First-principles data

Task: estimate the r2SCAN result for an O atom (bonded to 3 In and 1 Zn; 2.41 Å from the defect) at interstitial H (charge -1; as H on metal; nearest metals Zn at 1.6 Å, Zn at 1.8 Å, In at 2.7 Å, In at 2.7 Å and Zn at 3.2 Å) in InGaZnO4 with an amorphous structure (remark: such values missed their lab check; a learned potential made the glass; usually not the lowest form at this charge; includes a lasting rearrangement of the glass).
Answer: ¹⁷O quadrupole coupling constant (C_Q) 3.04 MHz and asymmetry parameter of the nuclear quadrupole interaction 0.52

Task: estimate the scalar-relativistic Hartree-Fock result for a neutral Rh atom interacting with a neutral Hg atom in vacuum (ΔE = E_pair − ΣE_atom, lowest electronic state identified) (remark: not checked against measurements).
Answer: potential energy of interaction with the atoms 2.6 Å apart 0.335 eV

Task: estimate the r2SCAN result for Rh3YB2 (P6/mmm) (structure optimized with r2SCAN).
Answer: ρλ along the a axis at constant λ 29.7 ×10⁻¹⁶ Ω m², c-axis ρ₀λ figure of merit in the constant-mean-free-path approximation 5.77 ×10⁻¹⁶ Ω m² and ρλ (constant λ, from direction-averaged σ) 12.5 ×10⁻¹⁶ Ω m²

Q: What does RPBE//rev-vdW-DF2 give for the reaction TiCpCl* → TiCl* + (Cp)* on Si-terminated C54-TiSi2(111) (remark: the saddle is mainly another motion than the bond's breaking)?
A: The activation energy from the adsorbed reactant is 1.20 eV.

Task: estimate the PBE0-D3(BJ)//ωB97X-D3(BJ) result for the gas-phase dissociation Sn(OH)2 → Sn(OH) + OH (remark: not checked against measurements).
Answer: bond dissociation energy at 0 K 3.98 eV

Q: What does r2SCAN-D4/SMD//B3LYP-D4 give for the [B(OH)F2-OSiH3]⁻ + HF2⁻ reaction (B–O bond cleavage, aqueous, cluster model of borosilicate glass) (3 more waters included explicitly, 1 mol dm⁻³ etchant, proceeds dissociatively) (remark: this method missed its lab check; the change with temperature is unreliable; continuum solvation is poor at so high a charge; rough, as its top isn't a saddle)?
A: The per-bond log10 TST rate (rate in s⁻¹) for 1 M etchant at T = 80 °C is 0.2.

Q: What does LAK on r2SCAN geometries give for a Ga atom (bonded to 5 O at 1.86 to 2.01 Å) in a-InGaO (In:Ga = 1:1) (undefected host, quenched structure no. 2) (remark: such values missed their lab check; a learned potential made the glass)?
A: The ⁷¹Ga quadrupolar coupling constant C_Q is 9.2 MHz.

Task: estimate the r2SCAN+rVV10 result for the reaction [C4H9O3P]H* + MoO2Cl2 → [C4H9O3P]MoOCl2(OH)* at a full inhibitor layer of butylphosphonic acid (bound by BuPO3H2 → PC4H10O3* + ½ H2; 5.6 per nm²) on clean TiN(100) surface (cell footprint 1.78 nm²) (remark: not checked against measurements).
Answer: reaction energy from the separated reactants to the adsorbed products 1.73 eV

Q: What does rev-vdW-DF2 on r2SCAN+rVV10 geometries give for a pristine freestanding hexagonal SiO2 bilayer with one N2 molecule on it (remark: r2SCAN+rVV10 missed its lab check on the few such cases measured)?
A: The physisorption energy (negative if bound) is -0.107 eV and the E_ads at the in-pore minimum (free-gas reference, negative if exothermic) is 0.124 eV.

Task: estimate the r2SCAN+rVV10 result for the reaction [C4H9S]* + Ru(dmpd)2 → dmpd* + [C4H9S]Ru(dmpd) (Ru(dmpd)2 = bis(2,4-dimethylpentadienyl)ruthenium) at a full inhibitor layer of butanethiol (bound by BuSH → C4H9S* + ½ H2; 5.7 per nm²), less one molecule per cell, on bare Ru(0001) slab (cell footprint 1.57 nm²) (remark: not checked against measurements; from a constrained structure, not a true saddle).
Answer: energy of the transition state with respect to the separated reactants 5.66 eV and transition-state energy relative to the adsorbed state 6.33 eV

Task: estimate the r2SCAN+rVV10 on rescaled rev-vdW-DF2 geometries result for substitutional Cu on one Si site 3.0 Å below the Si-terminated NiSi2(111) surface (remark: the same calculation in rev-vdW-DF2 missed its lab check on pure metals).
Answer: Cu_Si defect formation energy with chemical potentials from solid Cu and solid Si -0.15 eV and E_segr from a like site at 4.6 Å depth to this site (negative if exothermic) 0.12 eV

Q: What does HSE06 ΔSCF on r2SCAN+rVV10 geometries give for a Sn atom (bonded to 3 N and C) of gaseous tris(dimethylamido)(isopropyl)tin (Sn(iPr)(NMe2)3) (isolated molecule)?
A: The core-level Sn 3d5/2 binding-energy shift (relative to Sn bonded to 4 C in gaseous SnMe4) is 0.06 eV.

Task: estimate the r2SCAN ΔSCF on r2SCAN+rVV10 geometries result for a C atom (bonded to 3 C, and to Mo of the surface) of intact adsorbed benzaldehyde on bare Mo(110) (coverage 0.89 per nm²) (remark: not checked against measurements).
Answer: core-level C 1s binding-energy shift (relative to C bonded to 3 C in gaseous benzaldehyde, after adding the adsorbate-free surface's work function) -1.58 eV, initial-state part of the C 1s shift (relative to C bonded to 3 C in gaseous benzaldehyde, after adding the adsorbate-free surface's work function) 1.26 eV and final-state (screening) part of the C 1s shift (relative to C bonded to 3 C in gaseous benzaldehyde, after adding the adsorbate-free surface's work function) -2.84 eV

Q: What does B2GP-PLYP-D3(BJ)//ωB97X-D3(BJ) give for the gas-phase dissociative electron attachment e⁻ + AlMe2(Me-amd) → AlMe(Me-amd)⁻ + CH3 (Me-amd: N,N'-dimethylacetamidinato) (remark: not checked against measurements)?
A: The minimum energy thermochemically required for the reaction at 0 K is 3.29 eV.

Q: What does HSE06 give for Sn replacing Se (Sn_Se) in 2H-WSe2?
A: The (0/−1) CTL above the VBM is 0.65 eV, the (0/−1) CTL below the CBM is 0.87 eV, the (−1/−2) CTL above the VBM is 1.10 eV and the (−1/−2) CTL below the CBM is 0.42 eV.

Task: estimate the ωB97X-D3(BJ) result for gaseous GeCl2(OMe2) (name: dichloro(dimethyl ether)germanium).
Answer: shortest centre–ligand Ge–Cl bond distance 2.211 Å, max. central atom-ligand distance d(Ge-Cl) 2.228 Å, germanium–oxygen distance 2.195 Å, Cl–Ge–Cl angle 99 deg, smallest ∠(Cl–Ge–O) 89 deg and maximum Cl-Ge-O angle 92 deg

Task: estimate the RPBE on rescaled r2SCAN geometries result for a free-standing 0.47 nm diameter [111] nanowire of Ag (Fm-3m) (7 atoms per repeat, 300 K, current along the wire) (remark: not checked against measurements; very sensitive to the Fermi level; run without spin, though it may be magnetic).
Answer: ballistic electrical conductance for a chemical potential shift of -0.2 eV 1.90 G₀, ballistic electrical conductance for a chemical potential shift of -0.1 eV 1.99 G₀, ballistic electrical conductance for a chemical potential shift of +0.1 eV 0.654 G₀ and ballistic electrical conductance for a chemical potential shift of +0.2 eV 0.244 G₀

Task: estimate the r2SCAN+rVV10 result for the removal of one surface atom as H2O(g) on initially bare m-ZrO2(-111) after adsorption of 10.5 HCl/nm² (simulation cell with a 1.33 nm² cross-section parallel to the surface) (remark: not checked against measurements; a rebuilt layer, which a real surface needn't reach; an upper bound).
Answer: minimum removal energy over the sites sampled, any ligands coming from the surface 1.01 eV

Task: estimate the r2SCAN+rVV10 result for (Y, Nb)-codoped t-ZrO2 (P42/nmc) with dopants on 6.25% and 6.25% of cation sites, respectively (polar-phase (001) in-plane lattice, ε∥ = -2%, this phase in its lowest-energy epitaxial orientation, single quasirandom Zr28Y2Nb2O64 supercell).
Answer: mean atomic charge of Y from Bader analysis 2.26 e, mean atomic charge of Zr from Bader analysis 2.70 e, mean atomic charge of Nb from Bader analysis 2.84 e and mean atomic charge of O from Bader analysis -1.34 e

Task: estimate the optB88-vdW//rev-vdW-DF2 result for CH2C(O)CHCC(a) → CCCHCO(a) + CH2(a) at the Si-terminated CoSi2(111) surface (remark: the same calculation in rev-vdW-DF2 missed its lab check).
Answer: activation energy from the adsorbed reactant 1.38 eV

Task: estimate the r2SCAN+rVV10//rev-vdW-DF2 result for the reaction AlH(N(CH3)2)2* → AlH(N(CH3)2)* + N(CH3)2* on Al-terminated γ-TiAl(110) (remark: this method puts whole depositions too far uphill; the slab's lower magnetic state isn't used).
Answer: ΔE_rxn (species adsorbed separately) 0.43 eV

Task: estimate the RPBE on rescaled PBEsol geometries result for the alternating A- and B-type close-packed steps on the (0001) surface of Co (P6_3/mmc) (average of the two alternating single-layer steps on the unreconstructed stepped (01-18) surface with 8.5 Å wide terraces) (remark: such dipoles came out smaller than the few measured ones).
Answer: dipole moment per step-edge period μ_step (positive for a work function decrease) 0.180 D

Task: estimate the HSE06-D3(BJ)//r2SCAN+rVV10 result for the reaction Hf* + PMe3(g) → Hf(PMe3)* at a top Hf atom (originally bonded to 6 F) on HfF4(100) (simulation cell with a 1.52 nm² cross-section parallel to the surface) (remark: not checked against measurements).
Answer: ΔE_uptake of the ligand -1.81 eV

Task: estimate the RPA@PBEsol//r2SCAN+rVV10 result for CF2 adsorbed on bare Si(100), with buckled dimers (p(2×2)) (coverage 0.85 per nm², intact) (remark: not checked against measurements).
Answer: binding energy to the surface (negative if bound) -2.12 eV

Task: estimate the ωB97M-V/SMD//B3LYP-D4 result for the aqueous cleavage of the Hf-O bond of Hf(OH)3-OTi(OH)3 (a cluster model of doped or mixed HfO2) by H3PO4 (3 further explicit waters, etchant at 1 mol/L, an alternative to the lowest path found, a path on which the metal first binds the new group) (remark: this method missed its lab check; rough, as a constrained structure stands in for a saddle; the metal has fewer neighbors than in many solids, so may react far more easily than its film; the metal may hold too few waters; ωB97M-V's barriers on metals are below measured ones; forms with a further bridge, which can be much lower, were left out).
Answer: ΔG‡ at 25 °C (maximum rise in G from the reactants or any prior minimum) 91.3 kJ mol⁻¹

Task: estimate the HSE06 on r2SCAN geometries result for an O atom (bonded to 1 In and 2 Ga at 1.86 to 2.18 Å) in amorphous In-Ga-Zn oxide (In:Ga:Zn = 1:3:2) (defect-free, quenched sample 3) (remark: such values missed their lab check; a learned potential made the glass).
Answer: ¹⁷O quadrupole coupling constant (C_Q) 4.69 MHz

Task: estimate the r2SCAN result for ZrB2 (P6/mmm) (AlB2 structure, sheared on the (0001) plane in the [2-1-10] direction, all other stresses zero).
Answer: length of the most stretched Zr–B bond at 17.5% shear strain 2.798 Å and length of the most stretched Zr–B bond at 21% shear strain 2.858 Å

Q: What does HSE06 give for F replacing O (F_O) in hexagonal La2O3 (Wyckoff 1a site, coordinated by 6 La and 6 O, mean neighbour distance 2.94 Å) (remark: a further charge may be stable; this method missed its lab check)?
A: The lowest stable net charge is 0.00 e.

Task: estimate the PBE0-D3(BJ) on r2SCAN+rVV10 geometries result for the reaction B-N + H2 → B-H + H-N of one molecule with one B-N bond in a-BN (sp²) (one site selected for a low-lying transition state and product, d(B–N) = 1.51 Å, ∠B–N–B = 105° and 135° involving this bond, attacked B with 3 N neighbors, leaving N with 3 B) (remark: the glass is a bond-switching model).
Answer: computed gamma-point energy gap of the simulation cell before exposure to the molecule 4.25 eV, computed Γ-point electronic gap of the cell in the initial state (molecule in place, not yet reacted) 4.23 eV and computed supercell band gap at Γ in the product state 4.38 eV

Task: estimate the r2SCAN-D4//PBE0-D3(BJ) result for the gas-phase reaction HfCl(NMe2)3 → Hf(NMe2)3 + Cl (remark: not checked against measurements).
Answer: BDE at 298 K 541.9 kJ mol⁻¹

Task: estimate the r2SCAN on HSE06 geometries result for an oxygen divacancy (v_O–v_O) in o-HfO2 (Pca2_1) (charge -1, spin 1/2, on the O site with 4 Hf at a mean 2.18 Å and the O site with 4 Hf at a mean 2.18 Å, about C1 symmetry, nucleus: Hf with 6 O at 2.03 to 2.20 Å, 3.32 Å from the atom with the most spin) (remark: this charge is never the stable one; the electron may be partly the host's own).
Answer: Voronoi spin population of the atom 0.042 electrons

Q: What does ωB97M-V/C-PCM//B3LYP-D4 give for the aqueous cleavage of the Si-O bond of Si(OH)3-OCH3 (a cluster model of deposited SiO2) by HF2⁻ (3 additional explicit waters, etchant concentration 1 mol/L, associative mechanism, alternative to the lowest-energy path located) (remark: this method missed its lab check)?
A: The ΔG‡ at 25 °C (maximum rise in G from the reactants or any prior minimum) is 57.8 kJ mol⁻¹.